First-principles data

Cu (space group No. 225), randomly distributed substitutional Ag on Cu sites, 12.0 for every 100 atomic sites of the perfect crystal by DFT-PBEsol -> Fermi-level DOS per atom 0.30 states/(eV atom)
Cu2Al3 (space group No. 164), free-standing [2-1-10] nanowire (d = 1.16 nm), wire stoichiometry Al18Cu12, 30 atoms in the 1D unit cell by RPBE on rescaled r2SCAN geometries (remark: functionals differ widely on its moments) -> Fermi-level DOS per atom 0.412 states/(eV atom)
Mo (space group No. 229), randomly distributed substitutional Cl on Mo sites, 3.0 for every 100 atomic sites of the perfect crystal by DFT-PBEsol -> Fermi-level DOS per atom 0.59 states/(eV atom)
TiSi2 (space group No. 70), randomly distributed substitutional Pt on Ti sites, Ti-site fraction 36%, overall site fraction 11.9/100 by DFT-PBEsol (remark: many defects may have changed form on relaxing; a cell changed shape, which a film might not allow) -> Fermi-level DOS per atom 0.35 states/(eV atom)
Re (space group No. 194), freestanding 0.72 nm (10-10) film, 6 atomic layers thick, outermost Re layer on each side 0.80 Å from the subsurface layer before relaxation by PBEsol on rescaled r2SCAN geometries -> Fermi-level DOS per atom 1.01 states/(eV atom)
OsAl (space group No. 221), free-standing [110] nanowire (d = 0.45 nm), wire stoichiometry Al3Os2, 5 atoms in the 1D unit cell by DFT-r2SCAN (remark: partly reconstructed from the ideal cut; magnetic here, unlike the bulk, perhaps spuriously) -> Fermi-level DOS per atom 0.170 states/(eV atom)
amorphous-phase Ti54Si36O10, formed by rapid cooling of the melt by DFT-PBEsol (remark: a learned potential made the glass) -> g(E_F) 0.71 states/(eV atom)
Rh (space group No. 225), randomly distributed substitutional Sn on Rh sites, 2.9 for every 100 atomic sites of the perfect crystal by LDA on PBEsol geometries -> Fermi-level DOS per atom 1.2 states/(eV atom)
TaN (space group No. 187), free-standing [2-1-10] nanowire (d = 1.56 nm), wire stoichiometry Ta26N26, 52 atoms in the 1D unit cell by PBEsol on rescaled r2SCAN geometries -> Fermi-level DOS per atom 0.314 states/(eV atom)
NbSi2 (space group P6222), free-standing 1.13 nm thick (10-11) film, 29 atomic layers, both faces Si-terminated and cut 0.67 Å above the next Si layer by PBEsol + non-self-consistent spin-orbit coupling on rescaled r2SCAN geometries (remark: partly reconstructed from the ideal cut) -> Fermi-level DOS per atom 0.347 states/(eV atom)
Ru (space group No. 194), randomly distributed substitutional As on Ru sites, 3.1 for every 100 atomic sites of the perfect crystal by r2SCAN on PBEsol geometries -> Fermi-level DOS per atom 0.76 states/(eV atom)
AuAl2 (space group No. 225), freestanding 2.9 nm (100) film, 19-atomic-layer slab with two Al-terminated surfaces by PBEsol on rescaled r2SCAN geometries -> Fermi-level DOS per atom 0.381 states/(eV atom)
CoSi (space group P213), randomly placed B atoms on Si sites, 12.0 per 100 lattice sites, or 24% of the Si sites, begun with parallel moments by LDA on PBEsol geometries -> Fermi-level DOS per atom 0.74 states/(eV atom)
Mo3Si (space group Pm-3n), randomly placed interstitial N atoms, 6.2 per 100 lattice sites by LDA on PBEsol geometries -> Fermi-level DOS per atom 0.51 states/(eV atom)